Calculated properties

amorphous Si52N56H16 (a model of Si-rich SiN:H at 13 at.% H concentration), reaction Si-H + H2 → Si-H + H2 of one molecule with one Si-H bond, at one 1.48 Å bond picked for a low product, with the attacked Si bonded to 2 H and 2 N, and the leaving H to 1 Si, in the product by r2SCAN+rVV10 (remark: the glass is a bond-switching model) => Si(attacked)–H(attacking, from the molecule) distance 1.48 Å